First-principles data

Neutral H at an interstitial site (Hᵢ) in hexagonal TaWV₂S₈ (space group #187) (36 atoms per supercell) was studied in DFT-LDA, where its electronic density of states near the Fermi level (within about 0.4 eV) equals 0.503 states/eV per atom, its spin polarization near the Fermi level equals -1.89 %, its net spin magnetisation per cell equals 1.463 μB and its maximum local spin moment equals 0.478 μB.

triclinic Zn₇Ga₃ (space group #2) was studied in DFT-LDA, where its electronic density of states near the Fermi level (within about 0.4 eV) equals 0.265 states/eV per atom.

orthorhombic Ta₂Nb₃Mo (space group #38) was studied in r²SCAN, where its electronic density of states near the Fermi level (within about 0.4 eV) equals 1.139 states/eV per atom and its excess enthalpy over a mechanical mixture of Cmmm Nb₅Mo and Cmmm Ta₅Mo equals 3.129 meV per atom.

Within r²SCAN, a neutral Se antisite on the Te site (Se_Te) (site 1 of 4) in monoclinic ordered Hf₀.₅Zr₀.₅SeTe (space group #6) (24 atoms per supercell) is found to have an electronic density of states near the Fermi level (within about 0.4 eV) of 0.144 states/eV per atom.

Within WC, triclinic ordered Zr₀.₅Ti₀.₅Si₂ (space group #2) is found to have an electronic density of states near the Fermi level (within about 0.4 eV) of 0.297 states/eV per atom.

VSn2TaSe8 (space group P2/m) was studied in vdW-DF-cx, where its electronic density of states near the Fermi level (within about 0.4 eV) equals 0.514 states/eV per atom, its spin polarization near the Fermi level equals 38.74 % and its maximum local spin moment equals 1.252 μB.

Ge on the Al site (Ge_Al) (site 2 of 5) in monoclinic CoAl₇ (space group #10) (14.3% Ge doping) was studied in revTPSS, where its electronic density of states near the Fermi level (within about 0.4 eV) equals 0.427 states/eV per atom.

Rh on the Ta site (Rh_Ta) in theta-TaN (1 out of 18) was studied in HSE, where its electronic density of states near the Fermi level (within about 0.4 eV) equals 0.049 states/eV per atom.

Within HSE, a neutral Rh vacancy (Vac_Rh) in cubic V₆RhGa (space group #200) (32 atoms per supercell) is found to have an electronic density of states near the Fermi level (within about 0.4 eV) of 0.806 states/eV per atom.

Within r2SCAN+SOC, rhombohedral Y₈As₄P₃S (space group #166) is found to have an electronic density of states near the Fermi level (within about 0.4 eV) of 0.161 states/eV per atom.

Within GFN1-xTB (tight binding), monoclinic Si₅C (space group #8) is found to have an electronic density of states near the Fermi level (within about 0.4 eV) of 0.074 states/eV per atom.

monoclinic YScAlIn₃Te₆ (space group #5) was studied in optB86b-vdW, where its electronic density of states near the Fermi level (within about 0.4 eV) equals 0.220 states/eV per atom.

A neutral Ti antisite on the Sn site (Ti_Sn) in tetragonal Zr₂TiSn (space group #123) (32 atoms per supercell) was studied in HSE, where its electronic density of states near the Fermi level (within about 0.4 eV) equals 0.862 states/eV per atom.

orthorhombic LaCoIr (space group #74) was studied in OFR2, where its electronic density of states near the Fermi level (within about 0.4 eV) equals 1.156 states/eV per atom.

Within GGA-PBEsol, Sr4FePtO8 (space group Cmmm) is found to have an electronic density of states near the Fermi level (within about 0.4 eV) of 0.251 states/eV per atom, a spin polarization near the Fermi level of -22.54 % and a maximum local spin moment of 2.929 μB.

Within LDA (VWN), orthorhombic WPd₃ (space group #69) is found to have an electronic density of states near the Fermi level (within about 0.4 eV) of 0.664 states/eV per atom.

Cd on the Au site (Cd_Au) in tetragonal PdAuSn (space group #107) (1 out of 9) was studied in HISS, where its electronic density of states near the Fermi level (within about 0.4 eV) equals 0.277 states/eV per atom.

Within r²SCAN, tetragonal Ta₃Mo₅ (space group #123) is found to have an electronic density of states near the Fermi level (within about 0.4 eV) of 0.551 states/eV per atom.

A neutral In vacancy (V_In) in monoclinic AgInSn (space group #10) (24 atoms per supercell) was studied in HSE, where its electronic density of states near the Fermi level (within about 0.4 eV) equals 0.345 states/eV per atom.

A neutral Al vacancy (V_Al) in tetragonal Co₂AlGe (space group #123) (32 atoms per supercell) was studied in DFT-LDA, where its electronic density of states near the Fermi level (within about 0.4 eV) equals 0.533 states/eV per atom.

Within r2SCAN+rVV10, Mg substituting for Ti in La3TiSb5 (space group P63/mcm) (1 in 4) is found to have an electronic density of states near the Fermi level (within about 0.4 eV) of 0.343 states/eV per atom.

A neutral Y vacancy (V_Y) (next to 5 Al, 6 Y and 4 Zn) in orthorhombic Y₃Zn₂Al₃ (space group #63) (48 atoms per supercell) was studied in mTASK, where its electronic density of states near the Fermi level (within about 0.4 eV) equals 0.429 states/eV per atom.

A neutral Zr vacancy (V_Zr) (next to 2 C and 4 N) in orthorhombic Hf₆Zr₂CN₇ (space group #47) (32 atoms per supercell) was studied in GGA-PBEsol, where its electronic density of states near the Fermi level (within about 0.4 eV) equals 0.242 states/eV per atom.

A neutral Ni vacancy (V_Ni) in orthorhombic Ti₃Ni₂Si₃ (space group #63) (48 atoms per supercell) was studied in GGA-PBEsol, where its electronic density of states near the Fermi level (within about 0.4 eV) equals 0.674 states/eV per atom.